First-principles data

We ran PBEsol+SOC on tetragonal Co$_4$PtSi$_5$ (P4/m, tetragonal) and found that its net magnetization is 0.12 μB per atom. We ran HSE06 on trigonal TiMoTaO$_6$ (P-31c, trigonal) (uniaxial strain ε = -1.5% along [11-20]) and found that its net magnetization is 0.33 μB per atom. When tetragonal Sr$_2$CoAsO$_6$ (I4/m, tetragonal) is calculated with LDA (remark: not the ground state), the net magnetization is 0.36 μB per atom. When monoclinic Cu$_4$CoSn$_2$S$_7$ (C2, monoclinic) is calculated with WC (remark: not the ground state), the net magnetization is 0.21 μB per atom. When hexagonal YCo$_2$In (P6$_3$/mmc, hexagonal) is calculated with LDA, the net magnetization is 0.37 μB per atom. When tetragonal BeMn$_3$Te$_4$ (P-4m2, tetragonal) (uniaxial strain ε = +2.25% along [110]) is calculated with HSE06, the net magnetization is 0.00 μB per atom. We ran HSE06 on hexagonal ErP (P6$_3$/mmc, hexagonal) and found that its net magnetization is 1.51 μB per atom. We ran LDA (VWN) on PuNi3 (Pm-3m) (remark: doubtful) and found that its net magnetization is 1.09 μB per atom. When orthorhombic Co$_4$CuAl$_3$ (Pmmm, orthorhombic) (external pressure of 1.5 GPa) is calculated with AM05+SOC, the net magnetization is 0.08 μB per atom. When bixbyite-type Ni$_2$O$_3$ is calculated with PBEsol+SOC, the net magnetization is 0.00 μB per atom. When monoclinic NaBa$_2$Fe$_2$N$_3$ (C2/c, monoclinic) is calculated with PBEsol, the net magnetization is 0.00 μB per atom. We ran LDA on orthorhombic CaMn$_2$O$_3$ (Cmmm, orthorhombic) and found that its net magnetization is 1.23 μB per atom. We ran r2SCAN on tetragonal Zr$_4$Cr$_2$IrRh (P4/mmm, tetragonal) (cell parameters taken from Nb$_4$Cr$_2$IrRh) and found that its net magnetization is 0.22 μB per atom. We ran HSE06 on Tl2CuNiCl6 (P-3m1) and found that its net magnetization is 0.30 μB per atom. When Mn3Co2PtNi2 (Fmm2) (+1.2% biaxial strain in the (001) plane) is calculated with r2SCAN (remark: doubtful: it relaxed to a cell whose proportions differ from the given one's by over 8%), the net magnetization is 0.00 μB per atom. We ran PBEsol+SOC on CsCl-type MnNi and found that its net magnetization is 2.15 μB per atom. When tetragonal Mn$_3$FeAl$_4$ (P4/mmm, tetragonal) (uniaxial strain ε = -1.5% along [001]) is calculated with PBEsol, the net magnetization is 0.76 μB per atom. When trigonal HfZrVS$_6$ (P312, trigonal) is calculated with r²SCAN+rVV10, the net magnetization is 0.11 μB per atom. We ran r2SCAN on orthorhombic Ti$_2$Mo$_5$Co (Pmmm, orthorhombic) and found that its net magnetization is 0.15 μB per atom. We ran r2SCAN on monoclinic Cr$_2$HfZr$_2$S$_8$ (C2/m, monoclinic) and found that its net magnetization is 0.61 μB per atom. When rhombohedral VP$_2$S$_6$ (R3, rhombohedral) is calculated with rev-vdW-DF2, the net magnetization is 0.11 μB per atom. We ran SOGGA on FeB-type MnB (Pnma, orthorhombic) (parallel spins) and found that its net magnetization is 0.87 μB per atom. In experiments on MnB (Pnma), the saturation moment per atom is 0.96 μB (extrapolated to 0 K). We ran r2SCAN on cubic V$_6$AlSn (Pm-3, cubic) and found that its net magnetization is 0.31 μB per atom. When tetragonal FePdSb (P4/nmm, tetragonal) (spin spiral, turn angle 90°) is calculated with r2SCAN, the net magnetization is 0.00 μB per atom. We ran PBEsol+SOC on cubic Sr$_3$NiO$_4$ (Pm-3m, cubic) (remark: not the ground state) and found that its net magnetization is 0.25 μB per atom. We ran SOGGA on rock-salt CoO (Fm-3m, cubic) ((110)-plane biaxial strain: -0.8%) (remark: not the ground state) and found that its net magnetization is 1.36 μB per atom. We ran vdW-DF2 on tetragonal Pd$_6$NiAg (P4/mmm, tetragonal) (uniaxial strain ε = +0.5% along [001]) (remark: doubtful) and found that its net magnetization is 0.16 μB per atom. When IrAg2Ni (I4/mmm) is calculated with r2SCAN, the net magnetization is 0.39 μB per atom. We ran r²SCAN-L on CuAu-type NiPt and found that its net magnetization is 0.55 μB per atom. Experiment gives NiPt (disordered, Fm-3m) a saturation moment per atom of 0.25 μB (disordered, vibrating sample magnetometer). When orthorhombic NbFeIrNi (Pmmm, orthorhombic) (moments aligned ↑↑↓) is calculated with LDA, the net magnetization is 0.16 μB per atom. When CrPt2Ni (I-4m2) is calculated with PBEsol, the net magnetization is 0.00 μB per atom. We ran PBEsol on orthorhombic Fe$_5$Pt$_4$Ni (Pmmm, orthorhombic) and found that its net magnetization is 1.61 μB per atom.